Calculated properties

At the DFT (r2SCAN) level, a neutral Ca monovacancy in AuCaSrSi3 (Fmmm) (24-atom simulation cell) shows an average nearest-neighbor outward relaxation at the defect site of 0.034 Å and a largest displacement magnitude among host-lattice atoms of 0.091 Å.